Calculated properties

Calculations on the (010) surface of CrCoCu (Imm2) (8.7 Å film) with LDA (remark: doubtful) yield a work function of 5.01 eV.